compound, symmetry, case, functional, perpendicular strain ε_⊥ along the (0001) normal [%]
SnSi7C8, "R3m, No. 160", -1% (0001) biaxial strain, r2SCAN, 0.208
RuTi2O6, "P312, No. 149", -1.5% (0001) biaxial strain, r2SCAN, 1.747
V2GaC, "P6_3/mmc, No. 194", +1% (0001) biaxial strain, r2SCAN, -0.779
MgCd3SSe3, "P3m1, No. 156", -3% (0001) biaxial strain, HSE06, 2.611
Ga2InPAs2, P3m1, +1.5% biaxial strain in the (0001) plane, HSE06, -0.704
langasite-type La3Ga5SnO14, -, -1% (0001) biaxial strain, HSE06, 0.751
InBi4Se7, P-3m1, -1% biaxial strain in the (0001) plane, r2SCAN+D3(BJ), 1.192
Ga5N4Sb, "R3m, No. 160", -0.5% (0001) biaxial strain, r2SCAN+rVV10, 0.171